Calculated properties

| Formula | Space group | Case | Method | Remark | Result |
|---|---|---|---|---|---|
| monoclinic HfO2 | P21/c | S on O's site next to interstitial Cu, charge 0, spin 1/2, on the O site with 3 Hf at a mean 2.08 Å, about C1 symmetry, nucleus: O with 4 Hf at 2.14 to 2.28 Å, 3.01 Å from the atom with the most spin | HSE06 hybrid DFT | this charge is never the stable one | site-projected net spin of p character (PAW sphere) 0.030 electrons |
| In-Ga-Zn oxide (amorphous, 3:2:1 metal atomic ratio) | - | In atom (bonded to 6 O at 2.06 to 2.51 Å), defect-free, quenched sample 5 | HSE06 on r2SCAN geometries | such values missed their lab check, which had only other elements; a learned potential made the glass | ¹¹⁵In C_Q -232 MHz |
| Si vacancy near the Al2O3/Si(001) interface | - | 3.0 Å into the Si from interface 2, the lower (001) face of Si against Al2O3, at a site bonded to 4 Si | r2SCAN meta-GGA | one site in one model; includes a wider rearrangement of the stack; not converged with the cell's size; the same calculation in HSE06 missed its lab check | U_eff (q = -2) 0.45 eV |
| the reaction Al(C2H5)(hfac)* → Al(hfac)* + C2H5* on Al/Cu-terminated θ-CuAl2(101) | - | hfac: hexafluoroacetylacetonate | optB88-vdW//rev-vdW-DF2 | this method puts whole depositions too far uphill | ΔE_rxn (species adsorbed separately) 0.66 eV |
| amorphous Ga2O3 (a-Ga2O3) | - | O atom (bonded to 4 Ga at 1.91 to 2.11 Å), defect-free, quenched sample 7 | r2SCAN meta-GGA | such values missed their lab check; a learned potential made the glass | NQCC C_Q for ¹⁷O 2.15 MHz; electric-field-gradient (EFG) asymmetry η 0.45 |
| C interstitial (C_i) near the interface, nitrided SiO2 on 4H-SiC polar faces | - | 5.6 Å into the amorphous SiO2 from interface 2, the C face, (000-1), of 4H-SiC against nitrided SiO2, bonded to 2 O + 1 Si at charge +2, bonded to 1 O + 2 Si at charge -2 | HISS | one site in one model; includes a wider rearrangement of the stack; its rebonding leaves an atom further out short of a bond; involves a charge that breaks a bond of the interface's own; the defect moves or rebonds away from this site; not converged with the cell's size; the same calculation in HSE06 missed its lab check | (0/-1) charge transition level above the VBM of 4H-SiC 2.98 eV; (-1/-2) charge transition level above the VBM of 4H-SiC 3.33 eV |
| MIM structure with a monoclinic HfO2(010) dielectric and TiN(001) electrodes | - | Ti atom (bonded to 4 N at 2.00 to 2.09 Å, 1 F at 2.27 Å and 1 O at 2.29 Å; bonded to the added F; in the electrode's outer plane) at F on N's site (in the electrode's outer plane) in a stack | LAK ΔSCF on r2SCAN geometries | atoms' shifts narrowly missed their lab check; one small model of the interface; the stack has a lower, rebuilt form | Ti 2p3/2 CEBE (zero at E_F, scale calibrated to one measured line) 454.69 eV; ΔE_B(Ti 2p) relative to the electrode-interior average without the defect -0.28 eV |
| amorphous InGaZnO4 capped with amorphous SiO2 (model no. 2) | - | added N atom (bonded to 1 Si at 1.68 Å, 1 Zn at 1.91 Å and 1 In at 2.03 Å; 0.6 Å into the amorphous InGaZnO4 from the interface) at an O vacancy with 2 N in place of 2 O beside it (charge 0; 1.3 Å into the amorphous InGaZnO4 from the interface) in a stack | PBEsol ΔSCF on HSE06 geometries | atoms' shifts narrowly missed their lab check; one small model of the interface; includes a wider rearrangement of the stack; atoms move off their sites | N 1s core-electron binding energy (CEBE) relative to E_v of amorphous InGaZnO4, after one-point calibration to experiment 395.07 eV |
| GaAs | F-43m, no. 216 | C_Ga at the Ga core of the vacancy-type Frank partial dislocation, Burgers vector 1/3⟨111⟩, line along ⟨110⟩, fault plane (111), lowest core structure found, one defect per 16.0 Å of line | r2SCAN meta-GGA | this method missed its lab check in Si; includes the potential of a charged line, which depends on the cell | defect–dislocation interaction energy at E_F = E_g/2 above the VBM, attraction counted as positive, charge -1 at the core and +1 in bulk 1.83 eV; binding energy to the dislocation in charge state +1 (positive = attractive) 1.40 eV; binding energy to the dislocation in charge state -1 (positive = attractive) 2.72 eV |
| Ru2Al3 | I4/mmm, no. 139 | phosphorus trapped by the ruthenium vacancy, P next to 4 Ru and 5 Al, one Al atom moved from its own site to a site of Ru, including the vacancy's formation, P taken from PH3 with release of H2, removed Ru referred to the pure element | RPBE on rescaled r2SCAN geometries | not checked against measurements | heat of solution without zero-point correction 0.92 eV; impurity solution energy after r2SCAN zero-point correction 0.75 eV |
| the third transition state in the aqueous cleavage of the Si-O bond of SiF3-OSiH3 (a cluster model of SiO2) by HF2⁻ | - | 4 further explicit waters, etchant at 1 mol/L, associative path; at this point: Si-O breaks | B3LYP-D4/C-PCM | - | Si–O(leaving group) distance 3.105 angstrom; magnitude of the imaginary vibrational frequency 58 cm-1 |
| In-Ga-Zn oxide (amorphous, 1:1:4 metal atomic ratio) | - | O atom (bonded to 1 In, 1 Ga and 1 Zn; 2.81 Å from the defect) at an O vacancy holding one H (charge -1; as H on metal; the missing O was bonded to 1 Ga and 2 Zn; nearest metals Zn at 1.4 Å, Ga at 1.8 Å, Zn at 2.0 Å, Zn at 3.4 Å and In at 3.6 Å) | LAK on r2SCAN geometries | such values missed their lab check; a learned potential made the glass; it may ionize in a larger cell; metals trap two of the electrons, and in HSE06 such forms are almost never as stable as charge +1 | NQCC C_Q for ¹⁷O 4.87 MHz |
| dimerized Si(100)-(2×1) with one terminal Si-H bond per dimer atom | - | etch step (*Si)2(*SiH)SiH + HCl(g) → (*Si)2SiHCl + *SiH2 (HCl breaking the Si-Si dimer bond; biaxially strained by +2%), 1.23 nm² cell | HSE06-D3(BJ)//r2SCAN+rVV10 | not checked against measurements | adsorption energy E_ads before reaction (negative = exothermic) -0.24 eV |
| wurtzite AlN | - | platinum dopant on an aluminum site, charge 0, spin 3/2, about C3v symmetry | r2SCAN on HSE06 geometries | - | total spin population on the Al atoms 0.15 electrons; total spin population on the N atoms 1.38 electrons; total spin population on the Pt atoms 1.47 electrons |
| NbC | Fm-3m | added Ag atom, having taken the site of one C, which it pushed off | r2SCAN meta-GGA | - | q_Bader(Ag) -0.58 e; atomic magnetic moment of silver 0 μB; relaxation volume 21.4 Å^3; minimum Ag-C distance 2.19 angstrom; minimum Ag-Nb distance 2.49 angstrom |
| bixbyite Sc2O3 | - | aluminum dopant on a scandium site, on the Sc site with 6 O neighbours at a mean 2.12 Å, net spin 0 μB at charge 0 and 1 μB at charge -1 | HSE06 hybrid DFT | from an extrapolated curve; such values missed their lab check | reorganization energy in charge state -1, from the optimized geometry of charge state 0 1.19 eV; Huang–Rhys factor in charge state -1, starting from the geometry of charge state 0 25 |